Calculated properties

## rock-salt magnesium oxide, missing magnesium atom, charge +1, spin 3/2, about C2v symmetry, nucleus: Mg with 6 O at 2.01 to 2.23 Å, 2.23 Å from the atom with the most spin, mean of 3 alike
r2SCAN on HSE06 geometries results
remark: HSE06, which gave the structure, may spread the hole too far; the isotropic part lacks core polarization
A$_{iso}$(²⁵Mg): 1.47 MHz
²⁵Mg axial hyperfine parameter b (A∥ = a + 2b): -0.21 MHz